[DFT (LDA)] wurtzite Al0.83Sc0.17N alloyed with In at 16.7% of the cation sites, fully relaxed, single Al32Sc8In8N48 SQS (remark: the same calculation in r2SCAN+rVV10 missed its lab check): electromechanical coupling coefficient k_t² = 10.5 %
[RPBE] Mg at the coincidence interface of Cu(111) with Si-terminated 3C-SiC(111), one solute atom per 0.72 nm², matched at 13:9 surface cells, rotated by 13.9°, SiC strained by -1.4% and -1.4% (remark: not checked against measurements; an idealized interface, with no sites tried inside the SiC): E_seg,min (from a bulk Cu substitutional site, negative if bound) = -0.25 eV
[DFT-r2SCAN] [1-210] symmetric tilt grain boundary with boundary plane (10-16) in hcp Re (remark: this method missed its lab check; may depend on the cell's size): E_GB = 1.602 J/m2, excess volume per unit interface area = 0.12 Å
[DFT-r2SCAN] amorphous Ga2O3, O atom (bonded to 3 Ga; 2.79 Å from the defect) at interstitial H (charge -1; as a hydroxyl; nearest metals Ga at 2.4 Å, Ga at 2.6 Å, Ga at 2.7 Å, Ga at 2.8 Å and Ga at 2.9 Å) (remark: such values missed their lab check; a learned potential made the glass; metals trap two of the electrons, and in HSE06 such forms are almost never as stable as charge +1; includes a lasting rearrangement of the glass): ¹⁷O C_Q = 4.76 MHz, EFG tensor asymmetry = 0.52
[RPBE + dilute-defect thermodynamics with r2SCAN vibrations] LaSi2 (lanthanum disilicide) in I4_1/amd, No. 141, La substituting for Si and paired with an Si self-interstitial, most stable configuration found (remark: not checked against measurements): log10 of the equilibrium defect concentration per lattice site at 400 °C in the stoichiometric crystal = -44.6, lg c_d at thermal equilibrium, 400 °C, +0.2 at.% La off stoichiometry, c_d per lattice site = -38.0, lg c_d at thermal equilibrium, 400 °C, +0.2 at.% Si off stoichiometry, c_d per lattice site = -47.8
[transition-state theory on ωB97M-V//r2SCAN+rVV10] a-Si3N4 with an areal density of 4.3 per nm² for NH2 and 4.3 per nm² for NH, reaction [C2H4S2]H* + MoO2Cl2 → [C2H4S2]MoO2Cl* + HCl at a full inhibitor layer of 1,2-ethanedithiol (bound by ethanedithiol + NH2* → C2H5S2* + NH3; 3.4 per nm²), surface cell area 1.16 nm², p = 10 Pa (remark: not checked against measurements; its edge-sharing tetrahedra may be unusually reactive; one patch of a glass that a learned potential made; the reference layer relaxed to a lower form; the slab has a lower form; with estimated vibrations): log10 of the net turnover frequency in s⁻¹ at 250 °C, neglecting competing reactions = -4.3, log10 of the net turnover frequency in s⁻¹ at 400 °C, neglecting competing reactions = -3.5, log10 of the net turnover frequency in s⁻¹ at 550 °C, neglecting competing reactions = -3.0
[ωB97M-V//ωB97X-D3(BJ)] gas-phase dissociation GeH(OMe)2⁻ → GeH(OMe) + OCH3⁻ (remark: not checked against measurements): dissociation energy D_0 = 2.72 eV
[harmonic transition-state theory on optB88-vdW//rev-vdW-DF2] HCOOH* → CHOH* + O* on Ni(111) (remark: the same calculation in rev-vdW-DF2 missed its lab check on barriers): log10 of the forward rate coefficient in s⁻¹ at 200 °C = 0.6, log10 of the forward rate coefficient in s⁻¹ at 300 °C = 2.5, log10 of the forward rate coefficient in s⁻¹ at 400 °C = 3.9, lg(k_rev/s⁻¹) at 300 °C, site-normalised, unit coverages = 4.2, log10 of the reactive uptake coefficient per gas-surface collision at T = 300 °C = -7.8